We ran r2SCAN+rVV10 with HSE06 band edges on Cd vacancy in Cd2SnSiAs4 in I-4 (site 2c at 0 0.5 0.25, in the growth that favours it most) (remark: further charges may be stable) and found that its defect formation energy E^f for a mid-gap Fermi level is 1.52 eV.